r2SCAN + transition-state theory with r2SCAN vibrations run on ZrSi (Cmcm), 0.2 at.% excess Zr (remark: this method missed its lab check on diffusion in compounds; a lower path may exist) finished: Ea(Df.u., ∥ b, 300 °C) for net transport of whole formula units, non-tracer = 5.43 eV, log10 of the mass-transport (not tracer) diffusion coefficient of whole formula units in cm²/s at 100 °C along the b axis = -74.1, log10 of the mass-transport (not tracer) diffusion coefficient of whole formula units in cm²/s at 300 °C along the b axis = -48.5, log10 of the mass-transport (not tracer) diffusion coefficient of whole formula units in cm²/s at 400 °C along the b axis = -41.4, pre-exponential factor of the net-transport (non-tracer) diffusion coefficient of whole formula units along the b axis = 0.2 cm²/s, b-axis activation volume for net diffusive transport of whole formula units (not tracer diffusion) = 1.36 atomic volumes
PBEsol + transition-state theory with r2SCAN vibrations run on yttrium monosilicide (Cmcm), Y excess of 0.2 at.% (remark: the same calculation in r2SCAN missed its lab check on diffusion in compounds; a lower path may exist) finished: Arrhenius activation energy of the c-axis mass-transport diffusion coefficient of complete formula units (not a tracer coefficient) at 300 °C = 2.41 eV, base-10 logarithm of the formula-unit diffusion coefficient for net, non-tracer transport parallel to c, in cm²/s, at 100 °C = -35.4, base-10 logarithm of the formula-unit diffusion coefficient for net, non-tracer transport parallel to c, in cm²/s, at 300 °C = -24.0, base-10 logarithm of the formula-unit diffusion coefficient for net, non-tracer transport parallel to c, in cm²/s, at 400 °C = -20.9
RPBE + transition-state theory with r2SCAN vibrations run on OsSi (Pm-3m), 0.2 at.% excess Os (remark: the same calculation in r2SCAN missed its lab check on diffusion in compounds; a lower path may exist) finished: activation energy for net-transport (non-tracer) diffusion of whole formula units at 300 °C = 3.13 eV, log10 D of whole formula units (D in cm²/s, net transport, not tracer) at 100 °C = -47.8, log10 D of whole formula units (D in cm²/s, net transport, not tracer) at 300 °C = -33.0, log10 D of whole formula units (D in cm²/s, net transport, not tracer) at 400 °C = -28.9
r2SCAN + transition-state theory with r2SCAN vibrations run on Ru2Si (Pnma), stoichiometric compound (remark: this method missed its lab check on diffusion in compounds; a lower path may exist) finished: Ea(Df.u., ∥ b, 300 °C) for net transport of whole formula units, non-tracer = 3.58 eV, log10 of the mass-transport (not tracer) diffusion coefficient of whole formula units in cm²/s at 100 °C along the b axis = -49.0, log10 of the mass-transport (not tracer) diffusion coefficient of whole formula units in cm²/s at 300 °C along the b axis = -32.2, log10 of the mass-transport (not tracer) diffusion coefficient of whole formula units in cm²/s at 400 °C along the b axis = -27.5, pre-exponential factor of the net-transport (non-tracer) diffusion coefficient of whole formula units along the b axis = 0.2 cm²/s, b-axis activation volume for net diffusive transport of whole formula units (not tracer diffusion) = 0.93 atomic volumes
PBEsol + transition-state theory with r2SCAN vibrations run on pentamolybdenum trisilicide (I4/mcm), Mo excess of 0.2 at.% (remark: the same calculation in r2SCAN missed its lab check on diffusion in compounds; a lower path may exist) finished: Arrhenius activation energy of the c-axis mass-transport diffusion coefficient of complete formula units (not a tracer coefficient) at 300 °C = 3.71 eV, base-10 logarithm of the formula-unit diffusion coefficient for net, non-tracer transport parallel to c, in cm²/s, at 100 °C = -50.0, base-10 logarithm of the formula-unit diffusion coefficient for net, non-tracer transport parallel to c, in cm²/s, at 300 °C = -32.5, base-10 logarithm of the formula-unit diffusion coefficient for net, non-tracer transport parallel to c, in cm²/s, at 400 °C = -27.7
PBEsol + transition-state theory with r2SCAN vibrations run on LuSi (Cmcm), 0.2 at.% excess Lu (remark: the same calculation in r2SCAN missed its lab check on diffusion in compounds; a lower path may exist) finished: Ea(Df.u., ∥ a, 300 °C) for net transport of whole formula units, non-tracer = 4.71 eV, log10 Da of whole formula units (Da in cm²/s, net transport along a, not tracer) at 100 °C = -64.8, log10 Da of whole formula units (Da in cm²/s, net transport along a, not tracer) at 300 °C = -42.7, log10 Da of whole formula units (Da in cm²/s, net transport along a, not tracer) at 400 °C = -36.5
r2SCAN + transition-state theory with r2SCAN vibrations run on titanium disilicide (Cmcm), Si excess of 0.2 at.% (remark: this method missed its lab check on diffusion in compounds; leaves out a mechanism that could be faster; a lower path may exist) finished: Ea(Df.u., ∥ b, 300 °C) for net transport of whole formula units, non-tracer = 4.67 eV, log10 of the mass-transport (not tracer) diffusion coefficient of whole formula units in cm²/s at 100 °C along the b axis = -61.7, log10 of the mass-transport (not tracer) diffusion coefficient of whole formula units in cm²/s at 300 °C along the b axis = -39.7, log10 of the mass-transport (not tracer) diffusion coefficient of whole formula units in cm²/s at 400 °C along the b axis = -33.6, pre-exponential factor of the net-transport (non-tracer) diffusion coefficient of whole formula units along the b axis = 20 cm²/s, b-axis activation volume for net diffusive transport of whole formula units (not tracer diffusion) = 1.41 atomic volumes
PBEsol + transition-state theory with r2SCAN vibrations run on HfAl (Cmcm), stoichiometric compound (remark: the same calculation in r2SCAN missed its lab check on diffusion in compounds; a lower path may exist) finished: Ea(Df.u., ∥ a, 300 °C) for net transport of whole formula units, non-tracer = 4.42 eV, log10 Da of whole formula units (Da in cm²/s, net transport along a, not tracer) at 100 °C = -59.4, log10 Da of whole formula units (Da in cm²/s, net transport along a, not tracer) at 300 °C = -38.5, log10 Da of whole formula units (Da in cm²/s, net transport along a, not tracer) at 400 °C = -32.7